Computed values

| Compound | Space group | Case | Theory | Result |
|---|---|---|---|---|
| InSb-IV | #63 | -1.2% [100] uniaxial strain | PBEsol | longest In bond length in the first coordination shell 3.502 angstrom; mean strain normal to the load axis 0.154 % |
| brownmillerite Sr2In2O5 | - | -1% [001] uniaxial strain | r2SCAN | longest In bond length in the first coordination shell 2.265 angstrom; mean strain normal to the load axis 0.289 % |
| scandium indium aluminum nitride (ScInAl2N4) | #12 | +0.8% (100) biaxial strain | r2SCAN | longest In bond length in the first coordination shell 2.277 angstrom; (100) out-of-plane strain -0.275 % |
| indium selenide (InSe) | #12 | -0.75% (100) biaxial strain | HSE06+D3 | longest In bond length in the first coordination shell 2.785 angstrom |
| ordered In0.25Ga0.75P | #6 | 1.5 GPa | HSE06 | longest In bond length in the first coordination shell 2.520 angstrom; ΔV/V_0 -1.757 % |
| ordered In0.25Ga0.75N | #38 | -1% (001) biaxial strain | r2SCAN | longest In bond length in the first coordination shell 2.113 angstrom; (001) out-of-plane strain 1.124 % |
| InB3Sb2As2 | #38 | -1.5% (001) biaxial strain | r2SCAN | longest In bond length in the first coordination shell 2.648 angstrom; (001) out-of-plane strain 1.076 % |
| RbTlIn2Cl4 | P2/m | +2.4% biaxial strain in the (010) plane | r2SCAN | longest In bond length in the first coordination shell 3.306 angstrom; (010) out-of-plane strain -2.715 % |
| wolframite InTaO4 | - | -0.5% (001) biaxial strain | HSE06 | longest In bond length in the first coordination shell 2.220 angstrom; (001) out-of-plane strain 0.442 % |
| indium aluminum phosphide (InAl2P3) | #44 | -1.2% (001) biaxial strain | PBEsol | longest In bond length in the first coordination shell 2.535 angstrom; (001) out-of-plane strain 1.259 % |